DFT results

crystal	symmetry	case	functional	remark	result
a-GaZnO (Ga:Zn = 5:1)	-	undefected host, quenched structure no. 6	HSE06 ΔSCF on r²SCAN geometries	such values missed their lab check; a learned potential made the glass	change in mean [BE(O 1s) − BE(Ga 2p)] vs. crystalline β-Ga<sub>2</sub>O<sub>3</sub> -0.13 eV; shift in the average binding-energy separation (O 1s minus Zn 2p) with respect to crystalline ZnO 0.17 eV
monoclinic hafnium oxide	No. 14	complex of a nitrogen atom occupying an oxygen lattice site and copper in an interstitial position, charge +1, spin 1/2, on the O site with 3 Hf at a mean 2.08 Å, about C1 symmetry, nucleus: Hf with 6 O at 2.03 to 2.31 Å and 1 N at 2.09 Å, 3.19 Å from the atom with the most spin	HSE06	hardly checked against measurements for such a metal; the isotropic part lacks core polarization	smallest-magnitude principal value of the ¹⁷⁷Hf hyperfine tensor -4.60 MHz; ¹⁷⁷Hf A-tensor eigenvalue of intermediate magnitude -5.41 MHz; largest-magnitude principal value of the ¹⁷⁷Hf hyperfine tensor -5.68 MHz
wurtzite GaN	P63mc	Li on Ga's site next to Si on Ga's site, charge -1, atom: Si with 4 N at 1.72 to 1.80 Å, part of the defect	r²SCAN ΔSCF	such values missed their lab check; the frozen core may make Si's shifts 10 to 20% too large	Si 2p binding energy minus that of silicon substituting for gallium in charge state +1 -1.01 eV; initial-state Si 2p binding-energy shift with respect to the Si_Ga defect with charge +1 -1.03 eV; final-state contribution to the Si 2p core-level shift relative to Si on the Ga site in charge state +1 0.02 eV
N on Si's site with added H near the interface of pseudomorphic Si0.75Ge0.25 on Si(001)	-	7.9 Å from interface 1 on the Si<sub>0.75</sub>Ge<sub>0.25</sub> side	HISS	one site in one model; shallow levels aren't counted; the passivant doesn't stay bonded at the defect	defect charge q stable over the whole Si<sub>0.75</sub>Ge<sub>0.25</sub> bandgap 0.00 e
(101) surface of α-cristobalite SiO<sub>2</sub> with 4.9 Q³ silanols/nm²	-	band of the Mo-O stretch of O bonded to Mo and Si (mixed with the Si-O stretch of O bonded to Mo and Si; bend of OH bonded to Si; one mode per cell) at the reacting site after the step O-H* + MoCl5 → O-MoCl4* + HCl, lateral cell size 1.6 nm²	r²SCAN+rVV10	such values missed their lab check in r2SCAN+rVV10; the product may have lower forms	harmonic frequency 961 cm-1
Si(110) with a SiO<sub>2</sub> interlayer beneath HfO<sub>2</sub>	-	Si dangling bond (backed by three Si, a centre of the Pb family) near the interface, in the silicon layer, 0.6 Å away from interface 4 with SiO<sub>2</sub>, bottom (110) face	HISS	one site in one model; shallow levels aren't counted	stable charge state at the Si VBM 1 e; stable charge state at the Si CBM -1 e
amorphous phase of In-Ga-Zn-O with 3:2:1 cation stoichiometry	-	In atom (bonded to 6 O; 3.44 Å from the defect) at an O vacancy holding two H (charge 0; as two H on metals; the missing O was bonded to 2 In and 2 Ga; nearest metals Ga at 1.6 Å, Ga at 1.9 Å, In at 2.9 Å, In at 3.4 Å and In at 3.5 Å)	r2SCAN	such values missed their lab check, which had only other elements; a learned potential made the glass; includes a lasting rearrangement of the glass	C_Q (e²qQ/h) of ¹¹⁵In -116 MHz; η<sub>Q</sub> 0.35
Co(0001) (clean surface)	-	surface Co atom (bonded to 9 Co, and to W of the adsorbate; level with the adsorbate-free surface's top heavy atom; one of 2 alike) beside the adsorbed product of the step W(CO)5* → W(CO)4* + CO* (earlier: W(CO)6 dissociates at its bond to CO), θ = 1.19 nm⁻²	RPBE ΔSCF on r²SCAN+rVV10 geometries	its lab check passed, but had no case like this; its calibration, in a metal, may not carry over; the product may have lower forms; about the mean of a spin-split line	Co 2p3/2 binding energy (referenced to the Fermi level, calibrated to one measured line) 778.24 eV